DFT results

HgPb₄Te₅ in No. 139 (ε_biax = +2% in the (001) plane, all other strains zero) was studied in GFN1-xTB (tight binding), where its strain energy per atom equals 18.96 meV/atom and its average in-plane stress (σxx + σyy)/2 (tensile > 0) equals 4.921 GPa.
Within r2SCAN meta-GGA, RuHfGe in No. 62 (biaxial ε∥ = -1%, (100) plane) is found to have a unit cell dimension a of 6.487 Å, a lattice parameter b of 4.095 Å, a unit-cell parameter c of 7.335 Å, a calculated density of 12.01 g/cm³, a mean NN distance of 2.576 Å and a shortest bond length from Ru to its first coordination sphere of 2.455 Å.
Within DFT (PBEsol), Rh₃Ni₃Ti₂ in No. 166 is found to have a density of states within about 0.2 eV of the Fermi energy of 0.857 states/eV per atom.
Within DFT (PBEsol), SnMn₃Sc₈N₂ in No. 38 is found to have a mean atomic volume of 19 A^3/atom.
RbCrTeO6 in P312 (at 5 GPa) was studied in HSE06 hybrid DFT, where its maximum spin magnetic moment on a single atom equals 1.157 μ_B.
CuCoAgW in No. 216 was studied in PBEsol+SOC, where its maximum absolute site-resolved orbital moment m_orb equals 0.060 μ_B.
Within HSE06 hybrid DFT, SnTiN₂H₂ in No. 99 is found to have a density of states within about 0.2 eV of the Fermi energy of 0.111 states/eV per atom.
SrTe₃ in No. 113 was studied in GAM, where its conduction-band effective mass equals 0.37 m₀.
Within DFT (PBEsol), InScNa₂Cl₆ in No. 146 (ordered, space group R3, 50% unlike pairs) is found to have a mean atomic volume of 26 A^3/atom.
Mo₃Ta₂C₂N₃ in No. 156 was studied in MACE-MPA-0 (machine-learned potential) (remark: without LO-TO splitting), where its highest-frequency Γ mode without LO–TO splitting equals 562 cm⁻¹.
Within r2SCAN meta-GGA, Ruddlesden–Popper Ti₃Sr₄O₁₀ (at 9 gigapascals) is found to have a mean atomic volume of 12 A^3/atom.
NaMnO2 in P2/c (-0.75% uniaxial strain along [001]) was studied in PBEsol+DMFT, where its maximum long-time d-shell magnetic moment in the paramagnetic phase equals 3.888 μ_B and its max. d-shell μ_inst equals 3.967 μ_B.